First-principles data

Y2RuSi2 (space group P4/mbm) by HSE → density of states within about 0.2 eV of the Fermi level 0.329 states/eV per atom
LaCaAsTe (space group R3m, no. 160) by GGA-PBEsol → calculated smallest direct gap 1.183 eV
CsRb5Au2Br4 (space group C2/m), -1% biaxial strain in the (001) plane by HSE → calculated band gap 3.76 eV
ScAgCd2 (space group Fm-3m), +0.8% biaxial strain in the (111) plane by HSE → calculated band gap 0.00 eV
SnNbS₂Se₂ (space group P-3m1, no. 164), (0001) biaxial strain, ε∥ = +2.4%, ε⊥ = 0 by HSE06+D3(BJ) → calculated band gap 0.00 eV
RaB₂H₆ (space group R3m, no. 160) by GGA-PBEsol → elastic Debye temperature 204.0 K
Au₈Zr₃Hf (space group Immm, no. 71) by r²SCAN → density of states within about 0.4 eV of the Fermi level 0.487 states/eV per atom
SnAuBa (space group Imm2, no. 44) by r2SCAN+SOC → density of states within about 0.2 eV of the Fermi level 0.317 states/eV per atom